slab model of the monoclinic ZrO2 (010) surface (P21/c, free-standing, 6 cation layers), 1 NH3 adsorbed on each surface per 27 Å² cell; LDA on r²SCAN+rVV10 geometries (remark: not checked against measurements); surface energy σ (mean of both faces, relative to the crystal and free NH3 at 0 K) 0.88 J/m2; total energy referenced to the bulk monoclinic (P21/c) crystal and isolated NH3 molecules at T = 0 K 243.8 meV per cation; average adsorption energy E_ads per NH3 molecule, referenced to the clean slab (negative if favourable) -1.180 eV
slab model of the monoclinic Hf0.5Zr0.5O2 (-101) surface (P21/c, free-standing, 8 cation layers), Hf/Zr in alternate layers, double-sided adsorption, 3 HCl per side, cell area 35 Å²; PBEsol on r²SCAN+rVV10 geometries (remark: not checked against measurements); surface energy σ (mean of both faces, relative to the crystal and free HCl at 0 K) -0.32 J/m2; total energy referenced to the bulk monoclinic (P21/c) crystal and isolated HCl molecules at T = 0 K -86.1 meV per cation; average adsorption energy E_ads per HCl molecule, referenced to the clean slab (negative if favourable) -1.252 eV
a free-standing (101) film of 12 cation layers cut from polar orthorhombic (Pca21) HfO2, polar axis c, with 1 × (F⁻ added on the positive face and O replaced by F on the negative face) per 36 Å² cell; r²SCAN+rVV10 (remark: not checked against measurements); surface energy σ (mean of both faces, relative to the crystal and free HF and H2O at 0 K) 1.38 J/m2; formation energy relative to bulk monoclinic P21/c and gas-phase HF and H2O at 0 K 305.2 meV per cation; energy of the parent bulk crystal relative to the bulk monoclinic (P21/c) phase 44.8 meV per cation; reaction energy ΔEr of the bare film with HF, releasing H2O, per pair of charges placed on the faces (negative if exothermic) -5.193 eV; difference in vacuum energy level, positively poled face minus negatively poled face -0.41 eV; Δ(E_vac − E_VBM) relative to the bare film (bulk VBM, mean of the two faces) 0.54 eV